Computed values

Calculations on Nᵢ in C (space group Fd-3m) (N_defect = 1e20 cm^-3, charge state +1, free-carrier scattering omitted) with HSE06 (partly with r2SCAN force constants) + T-matrix and Boltzmann transport (remark: the same calculation in r2SCAN missed its lab check on dopants that give free carriers; from a small supercell, whose images affect the defect strongly) yield an avg. phonon-defect scattering rate (ΔIFC only, f = 4 THz) of 1.6 ns⁻¹, an avg. phonon-defect scattering rate (ΔIFC only, f = 6 THz) of 11 ns⁻¹, an avg. phonon-defect scattering rate (ΔIFC only, f = 8 THz) of 54 ns⁻¹, an avg. phonon-defect scattering rate (ΔIFC only, f = 12 THz) of 260 ns⁻¹, an avg. phonon-defect scattering rate (ΔIFC only, f = 16 THz) of 150 ns⁻¹ and an avg. phonon-defect scattering rate (ΔIFC only, f = 24 THz) of 100 ns⁻¹.
Calculations on Li on Si's site in diamond cubic Si (space group Fd-3m) (charge -1, 2 unpaired electrons, no free-carrier scattering, 1e20 defects/cm³) with HSE06 (partly with r2SCAN force constants) + T-matrix and Boltzmann transport (remark: the same calculation in r2SCAN missed its lab check on dopants that give free carriers; leaves out scattering by the defect's spin or reorientation; rough, as its electronic state depends on the k-points; rough, as an atom is too loosely held to be harmonic) yield an avg. phonon-defect scattering rate (ΔIFC only, f = 1 THz) of 11 ns⁻¹, an avg. phonon-defect scattering rate (ΔIFC only, f = 1.5 THz) of 7.3 ns⁻¹, an avg. phonon-defect scattering rate (ΔIFC only, f = 2 THz) of 40 ns⁻¹, an avg. phonon-defect scattering rate (ΔIFC only, f = 3 THz) of 280 ns⁻¹, an avg. phonon-defect scattering rate (ΔIFC only, f = 4 THz) of 150 ns⁻¹ and an avg. phonon-defect scattering rate (ΔIFC only, f = 6 THz) of 180 ns⁻¹.
Calculations on Ca_Al in alpha-Al₂O₃ (N_defect = 1e20 cm^-3, charge state -1, free-carrier scattering omitted) with HSE06 (partly with r2SCAN force constants) + T-matrix and Boltzmann transport (remark: the same calculation in r2SCAN missed its lab check on dopants that give free carriers; the defect's scattering is probably a little low) yield an avg. phonon-defect scattering rate (ΔIFC only, f = 2 THz) of 0.50 ns⁻¹, an avg. phonon-defect scattering rate (ΔIFC only, f = 3 THz) of 2.8 ns⁻¹, an avg. phonon-defect scattering rate (ΔIFC only, f = 4 THz) of 11 ns⁻¹, an avg. phonon-defect scattering rate (ΔIFC only, f = 6 THz) of 120 ns⁻¹, an avg. phonon-defect scattering rate (ΔIFC only, f = 8 THz) of 120 ns⁻¹ and an avg. phonon-defect scattering rate (ΔIFC only, f = 12 THz) of 150 ns⁻¹.
With r2SCAN + T-matrix and Boltzmann transport, we obtain for In_Sn in rutile SnO₂ (N_defect = 1e20 cm^-3, charge state -1, free-carrier scattering omitted) (remark: this method missed its lab check on dopants that give free carriers; the defect's scattering is probably a little low) an avg. phonon-defect scattering rate (ΔIFC only, f = 1.5 THz) of 0.11 ns⁻¹, an avg. phonon-defect scattering rate (ΔIFC only, f = 2 THz) of 0.43 ns⁻¹, an avg. phonon-defect scattering rate (ΔIFC only, f = 3 THz) of 13 ns⁻¹, an avg. phonon-defect scattering rate (ΔIFC only, f = 4 THz) of 16 ns⁻¹, an avg. phonon-defect scattering rate (ΔIFC only, f = 6 THz) of 24 ns⁻¹ and an avg. phonon-defect scattering rate (ΔIFC only, f = 8 THz) of 41 ns⁻¹.
Calculations on C_As in zincblende AlAs (space group F-43m) (N_defect = 1e20 cm^-3, charge state -1, free-carrier scattering omitted) with PBEsol (partly with r2SCAN force constants) + T-matrix and Boltzmann transport (remark: the same calculation in r2SCAN missed its lab check on dopants that give free carriers; the defect's scattering is probably a little low) yield an avg. phonon-defect scattering rate (ΔIFC only, f = 0.5 THz) of 0.0049 ns⁻¹, an avg. phonon-defect scattering rate (ΔIFC only, f = 1 THz) of 0.13 ns⁻¹, an avg. phonon-defect scattering rate (ΔIFC only, f = 1.5 THz) of 1.2 ns⁻¹, an avg. phonon-defect scattering rate (ΔIFC only, f = 2 THz) of 7.6 ns⁻¹, an avg. phonon-defect scattering rate (ΔIFC only, f = 3 THz) of 88 ns⁻¹ and an avg. phonon-defect scattering rate (ΔIFC only, f = 4 THz) of 120 ns⁻¹.
With PBEsol (partly with r2SCAN force constants) + T-matrix and Boltzmann transport, we obtain for N_O in wurtzite BeO (space group P6₃mc) (charge state q = 0, spin S = 1/2, defect density 1×10²⁰ cm⁻³) (remark: the same calculation in r2SCAN missed its lab check; leaves out scattering by the defect's spin or reorientation) an avg. phonon-defect scattering rate (ΔIFC only, f = 3 THz) of 26 ns⁻¹, an avg. phonon-defect scattering rate (ΔIFC only, f = 4 THz) of 140 ns⁻¹, an avg. phonon-defect scattering rate (ΔIFC only, f = 6 THz) of 250 ns⁻¹, an avg. phonon-defect scattering rate (ΔIFC only, f = 8 THz) of 100 ns⁻¹, an avg. phonon-defect scattering rate (ΔIFC only, f = 12 THz) of 64 ns⁻¹ and an avg. phonon-defect scattering rate (ΔIFC only, f = 16 THz) of 71 ns⁻¹.
Calculations on In_B in zincblende BP (space group F-43m) (neutral point defects, number density 1·10²⁰ cm⁻³) with r2SCAN + T-matrix and Boltzmann transport (remark: this method missed its lab check) yield an avg. phonon-defect scattering rate (ΔIFC only, f = 1.5 THz) of 0.050 ns⁻¹, an avg. phonon-defect scattering rate (ΔIFC only, f = 2 THz) of 0.16 ns⁻¹, an avg. phonon-defect scattering rate (ΔIFC only, f = 3 THz) of 0.89 ns⁻¹, an avg. phonon-defect scattering rate (ΔIFC only, f = 4 THz) of 3.5 ns⁻¹, an avg. phonon-defect scattering rate (ΔIFC only, f = 6 THz) of 77 ns⁻¹ and an avg. phonon-defect scattering rate (ΔIFC only, f = 8 THz) of 140 ns⁻¹.
Calculations on C_N in β-Si₃N₄ (N Wyckoff position 2c (on the triad axis), defect charge: 0, unpaired electrons: 1, 1E20 defects/cc) with HSE06 (partly with r2SCAN force constants) + T-matrix and Boltzmann transport (remark: the same calculation in r2SCAN missed its lab check; leaves out scattering by the defect's spin or reorientation; this method makes the pure crystal's conductivity far too high) yield an avg. phonon-defect scattering rate (ΔIFC only, f = 2 THz) of 0.10 ns⁻¹, an avg. phonon-defect scattering rate (ΔIFC only, f = 3 THz) of 1.1 ns⁻¹, an avg. phonon-defect scattering rate (ΔIFC only, f = 4 THz) of 1.8 ns⁻¹, an avg. phonon-defect scattering rate (ΔIFC only, f = 6 THz) of 24 ns⁻¹, an avg. phonon-defect scattering rate (ΔIFC only, f = 8 THz) of 32 ns⁻¹ and an avg. phonon-defect scattering rate (ΔIFC only, f = 12 THz) of 19 ns⁻¹.
With PBEsol (partly with r2SCAN force constants) + T-matrix and Boltzmann transport, we obtain for In_Ge in zincblende Ge₀.₅Si₀.₅ (ordered model, q = -1, n_def = 1×10²⁰ cm⁻³, without phonon-carrier scattering) (remark: the same calculation in r2SCAN missed its lab check on dopants that give free carriers; the real, disordered material conducts heat much less well) an avg. phonon-defect scattering rate (ΔIFC only, f = 0.5 THz) of 0.0052 ns⁻¹, an avg. phonon-defect scattering rate (ΔIFC only, f = 1 THz) of 0.083 ns⁻¹, an avg. phonon-defect scattering rate (ΔIFC only, f = 1.5 THz) of 0.56 ns⁻¹, an avg. phonon-defect scattering rate (ΔIFC only, f = 2 THz) of 8.0 ns⁻¹, an avg. phonon-defect scattering rate (ΔIFC only, f = 3 THz) of 46 ns⁻¹ and an avg. phonon-defect scattering rate (ΔIFC only, f = 4 THz) of 36 ns⁻¹.
Calculations on W_C in 3C-SiC (defect charge +2, W in a relaxed off-site position, scattering by free carriers excluded, 1e20 defects per cm³) with r2SCAN + T-matrix and Boltzmann transport (remark: this method missed its lab check on dopants that give free carriers; the defect's scattering is probably a little low) yield an avg. phonon-defect scattering rate (ΔIFC only, f = 2 THz) of 0.28 ns⁻¹, an avg. phonon-defect scattering rate (ΔIFC only, f = 3 THz) of 1.6 ns⁻¹, an avg. phonon-defect scattering rate (ΔIFC only, f = 4 THz) of 6.5 ns⁻¹, an avg. phonon-defect scattering rate (ΔIFC only, f = 6 THz) of 110 ns⁻¹, an avg. phonon-defect scattering rate (ΔIFC only, f = 8 THz) of 190 ns⁻¹ and an avg. phonon-defect scattering rate (ΔIFC only, f = 12 THz) of 130 ns⁻¹.
Calculations on N on O's site in β-Ga2O3 (space group C2/m) (threefold (two tetrahedral Ga neighbors) O site, neutral, 1 unpaired electron, 1e20 defects/cm³) with HSE06 (partly with r2SCAN force constants) + T-matrix and Boltzmann transport (remark: the same calculation in r2SCAN missed its lab check; leaves out scattering by the defect's spin or reorientation) yield an avg. phonon-defect scattering rate (ΔIFC only, f = 1.5 THz) of 0.087 ns⁻¹, an avg. phonon-defect scattering rate (ΔIFC only, f = 2 THz) of 0.30 ns⁻¹, an avg. phonon-defect scattering rate (ΔIFC only, f = 3 THz) of 1.3 ns⁻¹, an avg. phonon-defect scattering rate (ΔIFC only, f = 4 THz) of 6.1 ns⁻¹ and an avg. phonon-defect scattering rate (ΔIFC only, f = 6 THz) of 18 ns⁻¹.
With HSE06 (partly with r2SCAN force constants) + T-matrix and Boltzmann transport, we obtain for Fᵢ in wurtzite GaN (N_defect = 1e20 cm^-3, charge state -1, free-carrier scattering omitted) (remark: the same calculation in r2SCAN missed its lab check on dopants that give free carriers; the defect's scattering is probably a little low) an avg. phonon-defect scattering rate (ΔIFC only, f = 1 THz) of 0.051 ns⁻¹, an avg. phonon-defect scattering rate (ΔIFC only, f = 1.5 THz) of 0.25 ns⁻¹, an avg. phonon-defect scattering rate (ΔIFC only, f = 2 THz) of 0.75 ns⁻¹, an avg. phonon-defect scattering rate (ΔIFC only, f = 3 THz) of 3.4 ns⁻¹, an avg. phonon-defect scattering rate (ΔIFC only, f = 4 THz) of 12 ns⁻¹ and an avg. phonon-defect scattering rate (ΔIFC only, f = 6 THz) of 28 ns⁻¹.
Calculations on Hf_Zn in zinc indium gallium oxide (ZnInGaO₄) (space group R3m) (ordered model, q = +2, n_def = 1×10²⁰ cm⁻³, without phonon-carrier scattering) with PBEsol (partly with r2SCAN force constants) + T-matrix and Boltzmann transport (remark: the same calculation in r2SCAN missed its lab check on dopants that give free carriers; the defect's scattering is probably a little low; the real, disordered material conducts heat much less well) yield an avg. phonon-defect scattering rate (ΔIFC only, f = 0.5 THz) of 0.012 ns⁻¹, an avg. phonon-defect scattering rate (ΔIFC only, f = 1 THz) of 0.18 ns⁻¹, an avg. phonon-defect scattering rate (ΔIFC only, f = 1.5 THz) of 1.1 ns⁻¹, an avg. phonon-defect scattering rate (ΔIFC only, f = 2 THz) of 7.4 ns⁻¹, an avg. phonon-defect scattering rate (ΔIFC only, f = 3 THz) of 23 ns⁻¹ and an avg. phonon-defect scattering rate (ΔIFC only, f = 4 THz) of 34 ns⁻¹.
Calculations on Sb_Ga in zincblende GaP (N_defect = 1e20 cm^-3, charge state +2, free-carrier scattering omitted) with HSE06 (partly with r2SCAN force constants) + T-matrix and Boltzmann transport (remark: the same calculation in r2SCAN missed its lab check on dopants that give free carriers; the defect's scattering is probably a little low) yield an avg. phonon-defect scattering rate (ΔIFC only, f = 0.5 THz) of 0.0013 ns⁻¹, an avg. phonon-defect scattering rate (ΔIFC only, f = 1 THz) of 0.026 ns⁻¹, an avg. phonon-defect scattering rate (ΔIFC only, f = 1.5 THz) of 0.16 ns⁻¹, an avg. phonon-defect scattering rate (ΔIFC only, f = 2 THz) of 0.72 ns⁻¹ and an avg. phonon-defect scattering rate (ΔIFC only, f = 3 THz) of 24 ns⁻¹.
With r2SCAN + T-matrix and Boltzmann transport, we obtain for Gd_Mg in rocksalt MgO (N_defect = 1e20 cm^-3, charge state +1, free-carrier scattering omitted) (remark: this method missed its lab check on dopants that give free carriers; the defect's scattering is probably a little low) an avg. phonon-defect scattering rate (ΔIFC only, f = 2 THz) of 0.13 ns⁻¹, an avg. phonon-defect scattering rate (ΔIFC only, f = 3 THz) of 0.82 ns⁻¹, an avg. phonon-defect scattering rate (ΔIFC only, f = 4 THz) of 3.4 ns⁻¹, an avg. phonon-defect scattering rate (ΔIFC only, f = 6 THz) of 26 ns⁻¹, an avg. phonon-defect scattering rate (ΔIFC only, f = 8 THz) of 110 ns⁻¹ and an avg. phonon-defect scattering rate (ΔIFC only, f = 12 THz) of 190 ns⁻¹.
With r2SCAN + T-matrix and Boltzmann transport, we obtain for Liᵢ in wurtzite ZnO (space group P6₃mc) (N_defect = 1e20 cm^-3, charge state +1, free-carrier scattering omitted) (remark: this method missed its lab check on dopants that give free carriers; the defect's scattering is probably a little low; the longest shear waves are probably too slow) an avg. phonon-defect scattering rate (ΔIFC only, f = 0.5 THz) of 0.016 ns⁻¹ and an avg. phonon-defect scattering rate (ΔIFC only, f = 1 THz) of 0.25 ns⁻¹.
Calculations on Liᵢ in ZB InP (N_defect = 1e20 cm^-3, charge state +1, free-carrier scattering omitted) with r2SCAN + T-matrix and Boltzmann transport (remark: this method missed its lab check on dopants that give free carriers; the defect's scattering is probably a little low) yield an avg. phonon-defect scattering rate (ΔIFC only, f = 0.5 THz) of 0.011 ns⁻¹, an avg. phonon-defect scattering rate (ΔIFC only, f = 1 THz) of 0.32 ns⁻¹, an avg. phonon-defect scattering rate (ΔIFC only, f = 1.5 THz) of 4.1 ns⁻¹, an avg. phonon-defect scattering rate (ΔIFC only, f = 2 THz) of 31 ns⁻¹ and an avg. phonon-defect scattering rate (ΔIFC only, f = 3 THz) of 42 ns⁻¹.
Calculations on interstitial Mg in wurtzite AlN (space group P63mc) (charge +2, no free-carrier scattering, 1e20 defects/cm³) with r2SCAN + T-matrix and Boltzmann transport (remark: this method missed its lab check on dopants that give free carriers; the defect's scattering is probably a little low) yield an avg. phonon-defect scattering rate (ΔIFC only, f = 2 THz) of 0.19 ns⁻¹, an avg. phonon-defect scattering rate (ΔIFC only, f = 3 THz) of 1.1 ns⁻¹, an avg. phonon-defect scattering rate (ΔIFC only, f = 4 THz) of 3.9 ns⁻¹, an avg. phonon-defect scattering rate (ΔIFC only, f = 6 THz) of 110 ns⁻¹, an avg. phonon-defect scattering rate (ΔIFC only, f = 8 THz) of 120 ns⁻¹ and an avg. phonon-defect scattering rate (ΔIFC only, f = 12 THz) of 190 ns⁻¹.
With HSE06 (partly with r2SCAN force constants) + T-matrix and Boltzmann transport, we obtain for Ge_In in w-InN (N_defect = 1e20 cm^-3, charge state +1, free-carrier scattering omitted) (remark: the same calculation in r2SCAN missed its lab check on dopants that give free carriers; the defect's scattering is probably a little low) an avg. phonon-defect scattering rate (ΔIFC only, f = 0.5 THz) of 0.0070 ns⁻¹, an avg. phonon-defect scattering rate (ΔIFC only, f = 1 THz) of 0.11 ns⁻¹, an avg. phonon-defect scattering rate (ΔIFC only, f = 1.5 THz) of 0.58 ns⁻¹, an avg. phonon-defect scattering rate (ΔIFC only, f = 2 THz) of 2.0 ns⁻¹, an avg. phonon-defect scattering rate (ΔIFC only, f = 3 THz) of 22 ns⁻¹ and an avg. phonon-defect scattering rate (ΔIFC only, f = 4 THz) of 35 ns⁻¹.
With HSE06 (partly with r2SCAN force constants) + T-matrix and Boltzmann transport, we obtain for O_As in cubic BAs (charge state -1, 2 unpaired electrons, off-center O, free-carrier scattering neglected, defect concentration 1 × 10²⁰ cm⁻³) (remark: the same calculation in r2SCAN missed its lab check on dopants that give free carriers; leaves out scattering by the defect's spin or reorientation; from a small supercell, whose images affect the defect strongly) an avg. phonon-defect scattering rate (ΔIFC only, f = 1.5 THz) of 0.82 ns⁻¹, an avg. phonon-defect scattering rate (ΔIFC only, f = 2 THz) of 3.1 ns⁻¹, an avg. phonon-defect scattering rate (ΔIFC only, f = 3 THz) of 82 ns⁻¹, an avg. phonon-defect scattering rate (ΔIFC only, f = 4 THz) of 130 ns⁻¹, an avg. phonon-defect scattering rate (ΔIFC only, f = 6 THz) of 74 ns⁻¹ and an avg. phonon-defect scattering rate (ΔIFC only, f = 8 THz) of 80 ns⁻¹.
Calculations on Ru on B's site in BN (space group F-43m) (charge +1, no free-carrier scattering, 1e20 defects/cm³) with PBEsol (partly with r2SCAN force constants) + T-matrix and Boltzmann transport (remark: the same calculation in r2SCAN missed its lab check on dopants that give free carriers; the defect's scattering is probably a little low; from a small supercell, whose images affect the defect strongly) yield an avg. phonon-defect scattering rate (ΔIFC only, f = 3 THz) of 0.17 ns⁻¹, an avg. phonon-defect scattering rate (ΔIFC only, f = 4 THz) of 0.60 ns⁻¹, an avg. phonon-defect scattering rate (ΔIFC only, f = 6 THz) of 4.5 ns⁻¹, an avg. phonon-defect scattering rate (ΔIFC only, f = 8 THz) of 30 ns⁻¹, an avg. phonon-defect scattering rate (ΔIFC only, f = 12 THz) of 190 ns⁻¹ and an avg. phonon-defect scattering rate (ΔIFC only, f = 16 THz) of 110 ns⁻¹.
With HSE06 (partly with r2SCAN force constants) + T-matrix and Boltzmann transport, we obtain for O_P in zincblende AlP (defect charge +1, O in a relaxed off-site position, scattering by free carriers excluded, 1e20 defects per cm³) (remark: the same calculation in r2SCAN missed its lab check on dopants that give free carriers; the defect's scattering is probably a little low) an avg. phonon-defect scattering rate (ΔIFC only, f = 1 THz) of 0.16 ns⁻¹, an avg. phonon-defect scattering rate (ΔIFC only, f = 1.5 THz) of 1.0 ns⁻¹, an avg. phonon-defect scattering rate (ΔIFC only, f = 2 THz) of 4.7 ns⁻¹, an avg. phonon-defect scattering rate (ΔIFC only, f = 3 THz) of 68 ns⁻¹, an avg. phonon-defect scattering rate (ΔIFC only, f = 4 THz) of 82 ns⁻¹ and an avg. phonon-defect scattering rate (ΔIFC only, f = 6 THz) of 120 ns⁻¹.
With PBEsol (partly with r2SCAN force constants) + T-matrix and Boltzmann transport, we obtain for Re on Ga's site in zinc-blende GaAs (space group F-43m) (neutral, 1e20 defects/cm³) (remark: the same calculation in r2SCAN missed its lab check; from a small supercell, whose images affect the defect strongly) an avg. phonon-defect scattering rate (ΔIFC only, f = 0.5 THz) of 0.0050 ns⁻¹, an avg. phonon-defect scattering rate (ΔIFC only, f = 1 THz) of 0.14 ns⁻¹, an avg. phonon-defect scattering rate (ΔIFC only, f = 1.5 THz) of 3.1 ns⁻¹, an avg. phonon-defect scattering rate (ΔIFC only, f = 2 THz) of 21 ns⁻¹, an avg. phonon-defect scattering rate (ΔIFC only, f = 3 THz) of 17 ns⁻¹ and an avg. phonon-defect scattering rate (ΔIFC only, f = 4 THz) of 4.2 ns⁻¹.
Calculations on Hf_Ge in diamond-cubic Ge (space group Fd-3m) (zero net charge, vacancy-interstitial-type complex with hafnium off-center, concentration 1x10^20 cm^-3) with HSE06 (partly with r2SCAN force constants) + T-matrix and Boltzmann transport (remark: the same calculation in r2SCAN missed its lab check; rough, as its electronic state depends on the k-points) yield an avg. phonon-defect scattering rate (ΔIFC only, f = 0.5 THz) of 0.82 ns⁻¹, an avg. phonon-defect scattering rate (ΔIFC only, f = 1 THz) of 87 ns⁻¹, an avg. phonon-defect scattering rate (ΔIFC only, f = 1.5 THz) of 89 ns⁻¹, an avg. phonon-defect scattering rate (ΔIFC only, f = 2 THz) of 90 ns⁻¹, an avg. phonon-defect scattering rate (ΔIFC only, f = 3 THz) of 130 ns⁻¹ and an avg. phonon-defect scattering rate (ΔIFC only, f = 4 THz) of 240 ns⁻¹.